First-principles data

Task: estimate the B3PW91 result for Cu₄La₃SbO₄S₂Se₂ (space group I4mm).
Answer: calculated band gap 3.0 eV